Compound & Symmetry & Method & Density [g/cm³] & Energy above competing phases [meV/atom] & Cohesive energy [eV/atom] & States at Fermi level [per eV per atom] \\
\hline
Ti4SiN2 & Cmcm & r2SCAN & 4.86 & 49 & 6.14 & 0.51 \\
Ga$_2$TiIr$_3$O$_{12}$ & Cmmm, no. 65 & r2SCAN & 8.41 & 40 & 5.23 & 0.23 \\